First-principles data

W₂Ta₂Se₅Te₃ in P3m1, No. 156, +3% biaxial strain in the (0001) plane | r2SCAN+rVV10 (remark: doubtful: the average over energy may be far from the value at the Fermi level itself, and can even change the other way) | mean density of states in a window of roughly ±0.4 eV centred on EF: 0.366 states/eV per atom
orthorhombic RuB₂ | AM05 | mean density of states in a window of roughly ±0.4 eV centred on EF: 0.239 states/eV per atom
HfW₃S₈ in P6̄m2, No. 187, -3% biaxial strain in the (0001) plane | PBE+D3(BJ) | mean density of states in a window of roughly ±0.4 eV centred on EF: 0.131 states/eV per atom | E_strain: 29.90 meV per atom | direction-averaged in-plane stress σip (positive for tension): -8.976 GPa
Fe2PtNi9 in P4/mmm | r²SCAN | mean density of states in a window of roughly ±0.4 eV centred on EF: 0.863 states/eV per atom | spin polarization near EF: -60.33 % | largest on-site spin moment: 3.159 Bohr magnetons
Cd₂TeSe in P4mm, No. 99 | DFT-LDA (remark: doubtful) | mean density of states in a window of roughly ±0.4 eV centred on EF: 0.301 states/eV per atom
InSrGe in Pnma, No. 62 | GGA-PBEsol | mean density of states in a window of roughly ±0.4 eV centred on EF: 0.344 states/eV per atom
Nb4SeTe7 in Pm | rev-vdW-DF2 (remark: doubtful) | mean density of states in a window of roughly ±0.4 eV centred on EF: 0.763 states/eV per atom
PbSi₅C₅Sn in P3m1, No. 156, -0.8% biaxial strain in the (0001) plane | DFT-LDA | mean density of states in a window of roughly ±0.4 eV centred on EF: 0.132 states/eV per atom
VNb₃O₈ in C222, No. 21 | GGA-PBEsol | mean density of states in a window of roughly ±0.4 eV centred on EF: 0.308 states/eV per atom | spin polarization near EF: -12.59 % | largest on-site spin moment: 0.752 Bohr magnetons
W₄K₃O₁₂ in Im3̄m, No. 229, -1% uniaxial strain along [001] | GGA-PBEsol | mean density of states in a window of roughly ±0.4 eV centred on EF: 0.172 states/eV per atom | E_strain: 1.971 meV per atom | axial stress under uniaxial loading (tensile positive): -5.260 GPa
Nb₅VN₆ in P6̄m2, No. 187, +2% biaxial strain in the (11-20) plane, other dimensions held | WC | mean density of states in a window of roughly ±0.4 eV centred on EF: 0.287 states/eV per atom
Zn₈PdV₃ in P4/mmm, No. 123 | GGA-PBE (remark: not the ground state; doubtful) | mean density of states in a window of roughly ±0.4 eV centred on EF: 0.626 states/eV per atom | spin polarization near EF: 17.32 % | largest on-site spin moment: 1.592 Bohr magnetons
Sn₃WS₈ in Imm2, No. 44, on the lattice of WMo3S8 | PBE+D3(BJ) | mean density of states in a window of roughly ±0.4 eV centred on EF: 0.256 states/eV per atom
Sc5Al2P7 in C2/m, +2% biaxial strain in the (010) plane, other dimensions held | GGA-PBEsol | mean density of states in a window of roughly ±0.4 eV centred on EF: 0.173 states/eV per atom | E_strain: 10.59 meV per atom | direction-averaged in-plane stress σip (positive for tension): 4.670 GPa
VTi₃O₈ in P2/m, No. 10 | DFT-LDA | mean density of states in a window of roughly ±0.4 eV centred on EF: 0.260 states/eV per atom | spin polarization near EF: 80.57 % | largest on-site spin moment: 0.733 Bohr magnetons
Si3CGe2 in Cm, -1% biaxial strain in the (010) plane | GFN1-xTB (tight binding) | mean density of states in a window of roughly ±0.4 eV centred on EF: 0.135 states/eV per atom | E_strain: 2.358 meV per atom | direction-averaged in-plane stress σip (positive for tension): -2.050 GPa
Co₃TaAl₂ in Cm, No. 8 | DFT-LDA | mean density of states in a window of roughly ±0.4 eV centred on EF: 1.001 states/eV per atom | largest on-site spin moment: 0.000 Bohr magnetons
Al₆Rh₂NiRu₃ in Cmmm, No. 65 | r²SCAN | mean density of states in a window of roughly ±0.4 eV centred on EF: 0.384 states/eV per atom
Os₂RbO₆ β-pyrochlore, +3% biaxial strain in the (001) plane | WC | mean density of states in a window of roughly ±0.4 eV centred on EF: 0.618 states/eV per atom
Ag₂Mg in Immm, No. 71 | PBE+D3(BJ) | mean density of states in a window of roughly ±0.4 eV centred on EF: 0.303 states/eV per atom
ZrHf₂C₃ in Cmmm, No. 65 | GGA-PBE | mean density of states in a window of roughly ±0.4 eV centred on EF: 0.141 states/eV per atom | relative energy E_rel (reference: I4/mmm ordering): 0.281 meV per atom
NbTaC₂ in P6̄, No. 174, -2.4% biaxial strain in the (0001) plane | DFT-LDA (remark: doubtful: the cell may not be fully relaxed) | mean density of states in a window of roughly ±0.4 eV centred on EF: 0.492 states/eV per atom
Mo₇NbN₈ in P3m1, No. 156, -3% uniaxial strain along [0001] | GGA-PBEsol | mean density of states in a window of roughly ±0.4 eV centred on EF: 0.413 states/eV per atom | E_strain: 18.22 meV per atom | axial stress under uniaxial loading (tensile positive): -19.22 GPa
Y2CuGa8 in P4/mmm, +1% uniaxial strain along [100] | DFT-LDA | mean density of states in a window of roughly ±0.4 eV centred on EF: 0.371 states/eV per atom